First-principles data

Crystal	Symmetry	Functional	a-axis lattice constant [Å]	experiment
gamma-BrCu	No. 216	PBE	5.724	a = 5.691 Å (zincblende)